Computed values

a (100)-oriented CsRb2MgBr5 surface [Immm] (7.9 Å film) was studied in DFT-PBEsol, where its E_vac − E_CBM equals 2.08 eV.